Computed values

HSE06 on r2SCAN geometries run on amorphous InGaZnO4 generated with a cooling rate of 270 K/ps, In atom (bonded to 6 O; 3.58 Å from the defect) at an O vacancy (charge +2; the missing O was bonded to 1 In, 1 Ga and 1 Zn; nearest metals Zn at 1.7 Å, In at 2.1 Å, Ga at 2.9 Å, Zn at 3.2 Å and Zn at 3.5 Å) (remark: such values missed their lab check, which had only other elements; a learned potential made the glass; includes a lasting rearrangement of the glass) finished: ¹¹⁵In NMR quadrupolar coupling parameter C_Q = 187 MHz